Task: estimate the r²SCAN result for a Ti_Hf-H_i pair in ordered Hf0.5Zr0.5O2 (Pc, No. 7) (polar orthorhombic phase, Hf and Zr in alternate (001) planes, charge +1, atom: O with 1 H at 0.97 Å, 1 Ti at 2.12 Å, 1 Hf at 2.29 Å and 1 Zr at 2.39 Å, 1.0 Å from the defect).
Answer: ground-state partial charge on oxygen from Bader analysis -1.33 e and change in O Bader charge relative to the perfect crystal -0.01 e

Task: estimate the r²SCAN on r²SCAN+rVV10 geometries result for an O atom (bonded to C and Ga; accepting 2 H bonds from O) of intact adsorbed GaMe2(OiPr) on (101) face of alpha-cristobalite SiO2 carrying 4.9 hydroxyls per square nanometre as single silanols (adsorbate coverage of 0.61 per nm²).
Answer: Bader effective charge of oxygen in the ground state -1.21 e, net Bader charge of the core-ionized oxygen atom, core-hole charge included -0.73 e and number of electrons gained by the adsorbate on core-hole formation from Bader analysis, which overestimates the charge transfer 0.14

Task: estimate the r²SCAN result for a C_Al-Ca_Al pair in sapphire (aluminum(III) oxide) (charge state -2).
Answer: net atomic charge from Bader analysis for one O atom 0.9 Å from the center of the defect -1.44 e, net atomic charge from Bader analysis for one O atom 2.1 Å from the center of the defect -1.56 e, net atomic charge from Bader analysis for one O atom 2.3 Å from the center of the defect -1.45 e, O Bader charge (mean of 2 atoms, 2.5 Å from defect centre) -1.65 e, net atomic charge from Bader analysis for one O atom 2.8 Å from the center of the defect -1.62 e and net atomic charge from Bader analysis for one Al atom 2.8 Å from the center of the defect 2.50 e

Task: estimate the r²SCAN on r²SCAN+rVV10 geometries result for a surface O atom (bonded to Hf, and to Si of the adsorbate; 0.8 Å above the adsorbate-free surface's top heavy atom) beside reacted Si2Cl6 (split into Cl4Si2 (on O) and 2 × Cl (on Hf)) on pristine monoclinic HfO2(001) (adsorbate coverage of 0.95 per nm²) (remark: the surface is metastable, as it has a lower form; other products may be lower).
Answer: Bader effective charge of oxygen in the ground state -1.45 e and net Bader charge of the core-ionized oxygen atom, core-hole charge included -0.85 e